Ge2SSeTe2 in C2, No. 5 by DFT-r2SCAN => calculated smallest direct gap 0.749 eV
InSbGeTe4 in R3m by vdW-DF2 (remark: doubtful: the gap is so narrow that the bands may be crossed or inverted) => calculated smallest direct gap 0.653 eV
InAlN2 in R3m by WC => calculated smallest direct gap 0.745 eV [experiment: Al0.5In0.5N (alloy, wurtzite, P63mc): optical gap 2.56 eV (film, sputtered on sapphire, degenerate n-type 10^20-10^21 cm-3, Burstein-Moss shifted)]
ZrTe2S6 in C2/m, No. 12, -3% biaxial strain in the (001) plane, other dimensions held by HSE06+D3(BJ) => calculated smallest direct gap 1.045 eV, energy relative to the unstrained cell 13.54 meV/atom, mean in-plane stress, positive in tension -3.431 GPa
LiBiS2 in R-3m by DFT-PBEsol => calculated smallest direct gap 2.066 eV
In2GaAlAs4 in R3m, No. 160 by AK13 => calculated smallest direct gap 0.861 eV
SiGe in P3m1, at 3 GPa by DFT-HSE06 => calculated smallest direct gap 1.450 eV
AlBN2 in P-4m2, No. 115, +0.75% shear strain between [100] and [001] by WC => calculated smallest direct gap 2.957 eV
CaAl2Te4 in P4/nbm, No. 125 by ωB97X => calculated smallest direct gap 6.219 eV
Fr2Ga2Bi2O in C2/m, No. 12 by r²SCANh => calculated smallest direct gap 0.831 eV
InGaAl2N4 in C2/m, No. 12, at 7.5 GPa by DD-RSH-CAM => calculated smallest direct gap 4.172 eV
CsTl2InBr4 in P2/m, No. 10 by DFT-HSE06 => calculated smallest direct gap 2.900 eV
RbAcSeTe in R3m, No. 160 by BEEF-vdW => calculated smallest direct gap 2.473 eV
Sc2InN3 in Immm, No. 71, at 15 GPa by AM05 => calculated smallest direct gap 1.605 eV
W3MoS3Se5 in P3m1, No. 156, at 3 GPa by HSE06+D3(BJ) => calculated smallest direct gap 1.646 eV
LiScAlBiO6 in R3, +1.5% uniaxial strain along [1-100] by DFT-HSE06 => calculated smallest direct gap 2.752 eV
Mg2Cd3SSe4 in R3m, No. 160, +1.5% biaxial strain in the (0001) plane, other dimensions held by vdW-DF2 => calculated smallest direct gap 0.609 eV
RbBa2SbO in P4/mmm, No. 123, on the lattice of KBa2SbO by DFT-r2SCAN => calculated smallest direct gap 0.560 eV
beta-HfMo2O8, +2% biaxial strain in the (001) plane by DD-r²SCANH+SOC => calculated smallest direct gap 5.413 eV
ZnCd2SeTe2 in P3m1, No. 156 by HSE06@PBE => calculated smallest direct gap 0.764 eV
Sr3Ti2GeO9 in P-3m1, No. 164, on the lattice of Sr3Ti2SnO9 by DFT-PBEsol => calculated smallest direct gap 2.362 eV
MgPb2S3 in P3m1, No. 156 by DFT-r2SCAN => calculated smallest direct gap 1.528 eV
AlGa2PAs2 in I-4m2, No. 119, +2% uniaxial strain along [100] by DFT-r2SCAN => calculated smallest direct gap 1.646 eV
Zr2TaNb5O12 in P1, No. 1 by WC => calculated smallest direct gap 1.185 eV